1. Ta substituting for Hf at the 180° domain wall on (010) in ferroelectric orthorhombic (Pca2_1) Hf0.5Zr0.5O2, with the tetragonal pattern reversed and the polar layers in register, which is locally Pbca, cations ordered in planes that alternate along c, charge +1, defect at (0, 0, 0) of the non-polar parent's cell, one defect per 53 Å² of wall: HSE06 on r2SCAN+rVV10 geometries (remark: not checked against measurements; uncorrected for its images' field, which can attract the wall) binding energy to the wall (positive if they attract) -0.006 eV, size of its energy difference between the two domains 0.002 eV